Calculated properties

first intermediate on the reaction profile for Si-Sn bond breaking in water with HF as the etchant (SiGeSn represented by the SiF3-SnH3 cluster), 3 further explicit waters, etchant at 1 mol/L, associative path; at this point: adduct | B3LYP-D4/C-PCM | silicon–tin separation along the bond to the leaving group: 2.586 Å
the intermediate in the aqueous oxidation of the Si-Sn bond of SiH2(OH)-SnH3 (a cluster model of SiGeSn) by H2O2, 3 further explicit waters, etchant at 1 mol/L, multistep oxidation; at this point: with the bond broken and a new group on the center | B3LYP-D4/C-PCM | silicon–tin separation along the bond to the leaving group: 4.404 Å
first intermediate in the aqueous oxidation of the Si-Sn bond of Si(OH)3-SnH3 (a cluster model of SiGeSn) by peracetic acid, 3 further explicit waters, etchant at 1 mol/L, multistep oxidation; at this point: adduct | B3LYP-D4/C-PCM | silicon–tin separation along the bond to the leaving group: 2.752 Å
the second transition state in the aqueous oxidation of the Si-Sn bond of SiH2(OH)-SnH3 (a cluster model of SiGeSn) by peracetic acid, 3 further explicit waters, etchant at 1 mol/L, multistep oxidation; at this point: Sn-O forms, Si-Sn breaks, O-O breaks and H transfer | B3LYP-D4/C-PCM | silicon–tin separation along the bond to the leaving group: 2.642 Å | imag. freq. (abs. value): 337 cm-1
first transition state in the aqueous oxidation of the Si-Sn bond of Si(OH)3-SnH3 (a cluster model of SiGeSn) by HO2⁻, 3 further explicit waters, etchant at 1 mol/L, multistep oxidation; at this point: Si-O forms | B3LYP-D4/C-PCM | silicon–tin separation along the bond to the leaving group: 2.578 Å | imag. freq. (abs. value): 88 cm-1 | incipient Si–O bond length: 2.240 Å | angle between the incoming and leaving groups at the reaction center: 80 deg
SiH2(OH)-SnH3 cluster model of SiGeSn at the second transition state of silicon–tin bond scission by HF2⁻ in aqueous medium, 3 further explicit waters, etchant at 1 mol/L, direct path with no adduct; at this point: Si-F forms and H transfer | B3LYP-D4/C-PCM | silicon–tin separation along the bond to the leaving group: 4.945 Å | imag. freq. (abs. value): 197 cm-1 | incipient Si–F bond length: 2.222 Å | angle between the incoming and leaving groups at the reaction center: 85 deg